Calculated properties

When near-interfacial V_O in an amorphous HfO<sub>2</sub>/Al<sub>2</sub>O<sub>3</sub> bilayer, both layers amorphous (site with 1 Al and 2 Hf neighbors in amorphous Al<sub>2</sub>O<sub>3</sub>, 0.1 Å away from interface 1) is calculated with HISS (remark: one site in one model; shallow levels aren't counted; the defect moves or rebonds away from this site; a lower structure may be missing), the lowest-formation-energy charge state with the Fermi level at the valence band edge of amorphous HfO<sub>2</sub> is 2 e and the thermodynamically stable charge state for E<sub>F</sub> at the a-HfO<sub>2</sub> CBM is -2 e.
When near-interfacial V_O defect with one S atom added, a-HfO<sub>2</sub> on a-SiO<sub>2</sub> (depth in a-HfO<sub>2</sub> = 0.3 Å, relative to interface 1) is calculated with HISS (remark: one site in one model; shallow levels aren't counted; the passivant doesn't stay bonded at the defect; includes a wider rearrangement of the stack; a more oxidized form may be more stable; a charge that is stable in HSE06 wasn't tried in r2SCAN), the lowest-formation-energy charge state with the Fermi level at the valence band edge of amorphous HfO<sub>2</sub> is 6 e and the thermodynamically stable charge state for E<sub>F</sub> at the a-HfO<sub>2</sub> CBM is -2 e.